Calculated properties

crystal, symmetry, case, theory, remark, result
bare Cu(111), -, "Si atom (bonded to 4 O) of intact adsorbed Si(OMe)4, coverage 1.14 per nm²", RPBE ΔSCF on r2SCAN+rVV10 geometries, "its lab check passed, but had no case like this; the hole is probably overscreened in this small cell", BE(Si 2p3/2) relative to the Fermi edge with single-line experimental calibration 102.90 eV
Zn2SnO4 (P4122) with Ti on 3.12% of the Zn sites (7.7×10²⁰ cm⁻³), -, "periodic array of neutral dopants, site beside 6 O, at the undoped r2SCAN lattice, no spin-orbit coupling", DFT-r2SCAN, not checked against measurements, band velocity at EF normalised to the undoped value after correction for band folding by the dopant array 0.96; spectral weight retained by the unfolded band at EF 94 %; Ti character of the band at the Fermi surface 4.1 %; wavefunction weight of the undoped band on the replaced atom at kF 0.6 %
reaction NiCp(NO)* → Ni(NO)* + (Cp)* on Al-terminated Ni2Al3(10-11), -, -, harmonic transition-state theory on rev-vdW-DF2, "this method missed its lab check on barriers; a ligand is bound by another atom than usual; it probably has a faster way to split; no saddle, and the path may rise further", log10 of the backward rate constant in site⁻¹ s⁻¹ at 300 °C and unit coverages 5.8
Si dangling bond (backed by three O) with added H near the interface of SiO2 on Si(001) under 1.5% biaxial compression, -, "depth in a-SiO2 = 3.3 Å, relative to interface 2", DFT-r2SCAN, one site in one model; this method missed its lab check, "d(Si-H), q = 0 1.465 Å; harmonic Si–H stretching wavenumber in charge state 0 2312 cm-1; anharmonic Si-H stretch wavenumber, charge state 0 2247 cm-1; harmonic Si–D stretching frequency, charge state 0 1663 cm-1; anharmonic Si-deuterium stretching vibrational frequency in the 0 charge state 1629 cm-1"
low-cristobalite SiO2(101) (single-silanol coverage: 4.9 nm⁻²), -, "band of the Si-O stretch of OH bonded to Si (mixed with the motion of the slab's own bonds; the lower in wavenumber of 2 such; one mode per cell) at the reacting site after the step O-Hf(C5H5)(NMe2)2* → O-HfH(C5H5)(NMe2)* + MeN=CH2 (earlier: HfCp(NMe2)3 binds at O-H and loses NMe2 as HNMe2), 1.6 nm² surface cell", DFT-PBEsol, "not checked against measurements; the product may have lower forms; rough, from few k-points", in-plane IR intensity per cell (x + y) 32 km/mol
"reaction of Co(CH2CHCH2)(CO)3(g) with 9/2 O2(g) to give Co(s), 6 CO2(g) and 5/2 H2(g)", -, -, r2SCAN+rVV10//rev-vdW-DF2, "this method missed its lab check, putting depositions too far uphill", ΔE_elec of reaction -18.83 eV; Gibbs free energy of reaction at 200 °C and 1 bar partial pressure of each gas -20.48 eV; Gibbs free energy of reaction at 300 °C and 1 bar partial pressure of each gas -20.76 eV; Gibbs free energy of reaction at 400 °C and 1 bar partial pressure of each gas -21.05 eV
Mo, Im-3m, "Si-Cl pair (Si on Mo's site and Cl on Mo's site), 108-site supercell, 3.15 Å apart, on lattice sites 2.73 Å apart, sharing no host neighbours", DFT-r2SCAN, -, excess relaxation volume of the pair over the two separated defects combined 0.8 Å^3; greatest distance moved by a host atom 0.08 Å; q_Bader(Si) -0.56 e; nearest Si–Mo separation 2.69 Å; displacement of Si from the ideal lattice site 0.07 Å; q_Bader(Cl) -0.80 e
normal spinel MgAl2O4, -, Ti_{Al}, r2SCAN with HSE06 band edges, this method missed its lab check, "maximum stable charge state, q_max 1 e; lowest value of q among the stable charge states -1 e"
4H-SiC, "P6_3mc, hexagonal", "Al_{C}, 4H, Al displaced from the h C lattice site like an interstitial adjacent to a vacancy, +3 charge state, 2 unpaired electrons, no free-carrier scattering, defect density 1×10²⁰ /cm³", r2SCAN + T-matrix and Boltzmann transport, this method missed its lab check on dopants that give free carriers; the defect's scattering is probably a little low; leaves out scattering by the defect's spin or reorientation, in-plane (⊥ c) lattice thermal conductivity at 300 K 166 W m-1 K-1; κph(300 K) along c 131 W m-1 K-1
α-Al2O3, "R-3c, rhombohedral", "La_{Al}–C_{O} center, charge +1, spin 1/2, about C1 symmetry, nucleus: O with 4 Al at 1.83 to 1.97 Å, 2.6 Å from the atom with the most spin", r2SCAN on HSE06 geometries, this charge is never the stable one, quadrupolar coupling constant χ of oxygen-17 2.42 MHz; Voronoi spin population of the atom 0.044 electrons
P21/c monoclinic phase of Hf0.5Zr0.5O2 with Ga dopants on 9.38% of cation sites and V co-dopants on 9.38%, -, "zero external stress, random alloy modelled by one Hf13Zr13Ga3V3O64 SQS", HSE06 on r2SCAN+rVV10 geometries, not checked against measurements, relative energy with respect to the ferroelectric Pca2_1 phase -57.3 meV per formula unit
amorphous Ga-Zn oxide (Ga:Zn = 2:1), -, "Ga atom (neighbours O at 1.83, 1.85 and 1.94 Å; nearest metal Zn at 2.84 Å; 1.85 Å from the defect) with the most spin in its sphere at an O vacancy (charge +1; the missing O was bonded to 2 Ga and 1 Zn; nearest metals Ga at 1.9 Å, Zn at 2.5 Å, Zn at 2.9 Å, Ga at 3.2 Å and Ga at 3.5 Å)", HSE06 on r2SCAN geometries, a learned potential made the glass; this form is never the stable one in HSE06, s-orbital spin population in the atom's PAW sphere 0.147 electrons; p spin population ρp inside the atom's PAW sphere 0.108 electrons; d component of the site-projected spin magnetisation (PAW sphere) 0.008 electrons
vacuum-separated Hf0.5Zr0.5O2 (001) slab containing 6 cation planes and constructed from the tetragonal structure (space group P42/nmc), -, "indexing cell: 3.6 × 3.6 × 5.2 Å, cation order: alternating Hf/Zr planes, HF coverage: 2 per 26 Å² cell on each face", LDA on r2SCAN+rVV10 geometries, not checked against measurements; the bare film is only metastable; it may have no barrier to the lower form; only metastable, binding energy per adsorbed HF relative to the pristine film (negative for favorable binding) -2.053 eV
hydroxylated m-ZrO2(-111) slab with 4.5 bridge-bonded OH per nm² of surface, -, "Cl atom (bonded to Si, and to Zr of the surface; one of 2 alike) of intact adsorbed SiCl4, areal coverage of 0.75 per square nanometer", r2SCAN ΔSCF on r2SCAN+rVV10 geometries, "not checked against measurements; partly dissociated, with a bond stretched by over 18%; a bond of the surface opens", "EB(Cl 2p3/2) − EB(Cl 2p3/2, Cl bonded to Si in SiCl4 gas) -3.44 eV; Cl 2p3/2 CLS in the initial-state approximation, relative to Cl bonded to Si in isolated SiCl4 molecules -1.67 eV; core-hole screening part of the Cl 2p3/2 CLS relative to Cl bonded to Si in an isolated SiCl4 molecule -1.77 eV"
Si-site vacancy in the interface region of Al2O3 on a 4H-SiC(0001) substrate, -, "0.8 Å into the 4H-SiC from interface 1, the Si face, (0001), of 4H-SiC against Al2O3, at a site bonded to 3 C + 1 O, Fermi level at the VBM of 4H-SiC, against Si", HISS, one site in one model; the defect moves or rebonds away from this site; not converged with the cell's size; not checked against measurements, defect formation energy in charge state -3 13.75 eV; defect formation energy in charge state -4 15.29 eV
near-interfacial oxygen vacancy in the SiO2/Ge(001) system, -, "a-SiO2 side, 0.7 Å from interface 2, local coordination 1 Ge + 1 Si", DFT-HSE06, one site in one model; one charge is only metastable; this method missed its lab check; includes rebonding, configuration-coordinate difference ΔQ between the +1 and 0 charge states 9.6 amu^½ Å
oxygen vacancy with incorporated sulfur near the interface between amorphous HfO2 and the amorphous SiO2 beneath it, -, "depth in a-HfO2 = 0.3 Å, relative to interface 1", HISS, one site in one model; the passivant doesn't stay bonded at the defect; includes a wider rearrangement of the stack; an unsure charge correction; the same calculation in HSE06 missed its lab check, (+6/0) charge transition level above the VBM of amorphous HfO2 2.10 eV
WC, "P-6m2, hexagonal", "Rh_{W}, chemical potentials bounded by the elemental phases or spontaneous vacancy formation, competing compounds not considered", RPBE on r2SCAN geometries, not checked against measurements, "Rh impurity formation energy in the W-rich limit, referenced to bulk Rh 2.11 eV; Rh impurity formation energy in the C-rich limit, referenced to bulk Rh 1.70 eV"
"H-precovered AlN(0001), reaction site excepted", -, "reaction GaCl3(g) + NH2* → NH(GaCl2)* + HCl(g) (exchange with a surface group; the two bonds swap partners) at a surface Al atom, H coverage of 3/4 monolayer, adjacent Al-H group, surface supercell of 1.00 nm²", RPBE//r2SCAN+rVV10, not checked against measurements; a higher saddle may lie on the way; a lower path may exist; no saddle was found; the surface rearranged as it relaxed, activation energy relative to the initial point of the path 2.35 eV
Si, -, "S_{Si}–As_{Si} center, charge 0, spin 1/2, about Cs symmetry, nucleus: Si with 4 Si at 2.36 to 2.37 Å, 5.87 Å from the atom with the most spin, mean of 2 alike", DD-PBE0 on HSE06 geometries, the cell is far too small for this state; the isotropic part lacks core polarization, isotropic hyperfine interaction with the ²⁹Si nucleus -20.6 MHz; anisotropic ²⁹Si hyperfine constant b (A∥ = a + 2b) -0.54 MHz
gaseous GaMe(nPr), -, name: methyl(propyl)gallium, binary-encounter-Bethe (BEB) theory on G0W0 levels//ωB97X-D3(BJ), not checked against measurements, ionization rate constant Kiz for Maxwellian electrons at Te = 2 eV 8.1e-16 m³/s; ionization rate constant Kiz for Maxwellian electrons at Te = 3 eV 4.7e-15 m³/s; ionization rate constant Kiz for Maxwellian electrons at Te = 5 eV 2.5e-14 m³/s; ionization rate constant Kiz for Maxwellian electrons at Te = 10 eV 1.2e-13 m³/s
Ta2AlC, P63/mmc, "B trapped at a vacancy of Al, B next to 4 Al and 6 Ta", DFT-r2SCAN, "rough, from a coarse k-mesh", relaxation volume -6.7 Å^3
TiSi2, "Cmcm, orthorhombic", "added Sn atom, kick-out configuration on an Si site", DFT-r2SCAN, -, Sn magnetic moment 0 μ_B; relaxation volume 30.4 Å^3; nearest Sn–Si separation 2.57 Å; nearest Sn–Ti separation 2.67 Å
amorphous In-Ga oxide (In:Ga = 3:1), -, "O atom (bonded to 5 In at 2.23 to 2.56 Å), defect-free, quenched sample 5", HSE06 on r2SCAN geometries, such values missed their lab check; a learned potential made the glass, ¹⁷O C_Q -1.40 MHz